{"formula": "amorphous Ga2O3", "case": "Ga atom (neighbours O at 1.89, 1.94, 1.99 and 2.04 Å; nearest metal Ga at 2.94 Å; 2.64 Å from the defect) with the most spin in its sphere at an O vacancy holding one H (charge 0; as H on metal; the missing O was bonded to 3 Ga; nearest metals Ga at 1.8 Å, Ga at 2.0 Å, Ga at 2.6 Å, Ga at 2.7 Å and Ga at 3.0 Å)", "xc": "r2SCAN", "remark": "not checked against measurements; a learned potential made the glass; it may ionize in a larger cell; this method's Ga and In couplings were 30 to 70% too small in two measured radicals; the isotropic part lacks core polarization; this form is never the stable one in HSE06", "isotropic ⁶⁹Ga hyperfine coupling [MHz]": 2743, "principal ⁶⁹Ga hyperfine value (smallest in size) [MHz]": 2697, "principal ⁶⁹Ga hyperfine value (middle in size) [MHz]": 2700, "principal ⁶⁹Ga hyperfine value (largest in size) [MHz]": 2834}